According to r²SCAN+rVV10, the reaction Se-Se + HF → Se-F + H-Se of one molecule with one Se-Se bond in As2Se3 in the amorphous state (at one 2.35 Å bond picked for a low transition state, for a low product and as typical, with the attacked Se bonded to 1 Se and 1 As, and the leaving Se to 1 Se and 1 As at an angle of 101° to the bond, before the molecule comes) (remark: a learned potential made the glass) has a net charge on the attacked Se by Bader partitioning of -0.19 e and a Bader charge q(Se) of the leaving atom of -0.14 e. According to r²SCAN+rVV10, the reaction Se-Se + HCl → Se-Cl + H-Se of one molecule with one Se-Se bond in GeSe2 in the amorphous state (at one 2.34 Å bond picked for a low transition state and for a low product, with the attacked Se bonded to 1 Se and 1 Ge, and the leaving Se to 1 Se and 1 Ge at an angle of 101° to the bond, with the molecule beside it, before it reacts) (remark: a learned potential made the glass) has a net charge on the attacked Se by Bader partitioning of -0.21 e, a Bader charge q(Se) of the leaving atom of -0.21 e, a QTAIM charge of the molecule's Cl atom of -0.40 e and a Bader charge on the transferred H atom of 0.32 e.